DFT results

MgSbSe2Br in C2/m, #12 by GGA-PBEsol → bulk modulus B0 32 GPa
NbTa3Hf3C7 in I4mm, #107 by PET-MAD-S 1.6 (machine-learned potential) → bulk modulus B0 243 GPa
TiRhPtPd in P-1 by PET-OMat-S (machine-learned potential) → bulk modulus B0 214 GPa
Co3IrAl2Ga2 in Pmmm by HSE06 hybrid DFT (remark: doubtful: the cells may be in different spin or electronic states, so their differences needn't come from the stated change) → bulk modulus B0 67 GPa
Ga2Au2Y in P4/nmm, #129 by GGA-PBEsol → bulk modulus B0 113 GPa
half-Heusler NiZrGe by GGA-PBEsol → bulk modulus B0 152 GPa
W2S5O in I4/mmm, #139 by PET-OMAD-S (machine-learned potential) → bulk modulus B0 117 GPa
ordered Sr2Si0.5Ge0.5O4 in Cmmm, #65 by N12 → bulk modulus B0 133 GPa
Cu3Co7 in Amm2, #38 by EAM (force field) → bulk modulus B0 160 GPa
Ni2Co3Fe in P3m1, #156 by GGA-PBEsol → bulk modulus B0 216 GPa
Cr3WTi2 in P4/mmm, #123 by GGA-PBEsol → bulk modulus B0 188 GPa
Sn4PtIrSr2 in Amm2, #38 by SevenNet-l3i5 (machine-learned potential) → bulk modulus B0 53 GPa
Ti3Mn2O8 in C2/m, #12 by MACE-MPA-0 (machine-learned potential) (remark: not the ground state) → bulk modulus B0 149 GPa
Ta3Mo4Cr in P4/mmm by SevenNet-0 (machine-learned potential) → bulk modulus B0 224 GPa
HgBe3Te4 in P-43m, #215 by WC → bulk modulus B0 55 GPa
Zr2Pd2Au in Cmcm by PET-OMat-S (machine-learned potential) → bulk modulus B0 134 GPa